First-principles data

- O vacancy near the interface of a HfO₂ and SiO₂ bilayer on Si(001), HfO₂ outermost, 1.8 Å into amorphous HfO₂ from interface 3 (the second SiO₂/HfO₂ interface), site bonded to 3 Hf: HSE06 hybrid DFT (remark: one site in one model; shallow levels aren't counted; a lower structure may be missing) stable charge with the Fermi level at the VBM of Si 2 e, stable charge with the Fermi level at the CBM of Si 1 e
- N on Si's site near the interface of SiO2 on Si(001) (model 3), located in Si, interface 1 at a distance of 3.9 Å: r2SCAN meta-GGA (remark: one site in one model; shallow levels aren't counted) stable charge with the Fermi level at the VBM of Si 0.00 e, stable charge with the Fermi level at the CBM of Si -1 e
- N-for-Si substitution near the Si₄O₅N₂/Si(001) interface, located in Si, interface 1 at a distance of 2.1 Å: r2SCAN meta-GGA (remark: one site in one model; shallow levels aren't counted; includes a wider rearrangement of the stack) stable charge with the Fermi level at the VBM of Si 1 e, stable charge with the Fermi level at the CBM of Si 0.00 e
- interstitial hydrogen near the interface between Al₂O₃ and Si(001), 0.1 Å into the Si from interface 1, the upper (001) face of Si against Al2O3, bonded to 1 O at charge +1, bonded to 1 Si at charge -1: HSE06 hybrid DFT (remark: one site in one model; shallow levels aren't counted) stable charge with the Fermi level at the VBM of Si 1 e, stable charge with the Fermi level at the CBM of Si -1 e